Calculations on RaI<sub>4</sub> (P-1, triclinic) with MS2 (remark: doubtful: it includes the strain energy of another functional's geometry) yield a formation energy of -1.26 eV/atom. With MACE-MPA-0 (machine-learned potential), we obtain for CsRbCuAuCl6 (I-4m2) a formation energy of -1.21 eV/atom. With mBEEF, we obtain for PbCs<sub>2</sub>Cl<sub>2</sub>At<sub>2</sub> (I4/mmm, tetragonal) (remark: doubtful: it includes the strain energy of another functional's geometry) a formation energy of -1.69 eV/atom. With PET-OMat-S (machine-learned potential), we obtain for AlAuAg<sub>4</sub>Cu<sub>3</sub> (Cm, monoclinic) a formation energy of -0.02 eV/atom. Calculations on Tl<sub>2</sub>WMoO<sub>8</sub> (Immm, orthorhombic) with rMS-RPBEl (remark: doubtful: it includes the strain energy of another functional's geometry) yield a formation energy of -1.13 eV/atom. Calculations on CuPt<sub>5</sub> (C2/m, monoclinic) with r²SCAN+SOC (remark: doubtful: it includes the strain energy of another functional's geometry) yield a formation energy of -0.07 eV/atom. Calculations on Ni<sub>3</sub>W<sub>2</sub>MoP<sub>3</sub> (Amm2, orthorhombic) with HSE06 yield a formation energy of -0.46 eV/atom. Calculations on CoZr<sub>2</sub>Hf (Cmc2<sub>1</sub>, orthorhombic) with r²SCAN+rVV10 yield a formation energy of -0.15 eV/atom.